Computed values

| compound | system | functional | ¹³C hyperfine A-tensor eigenvalue closest to zero [MHz] | principal ¹³C hyperfine coupling constant of intermediate magnitude [MHz] | principal ¹³C hyperfine coupling constant of largest magnitude [MHz] | core polarisation term of the ¹³C isotropic HFCC [MHz] |
|---|---|---|---|---|---|---|
| 4H-silicon carbide | vacancy-vacancy pair (VC–VSi), 4H polytype, charge -3, spin 1/2, on the hexagonal site of C and the quasi-cubic site of Si, about Cs symmetry, nucleus: C with 4 Si at 1.88 to 1.90 Å, 1.9 Å from the atom with the most spin, mean of 2 alike | HSE06 | 10.8 | 11.1 | 20.8 | -2.47 |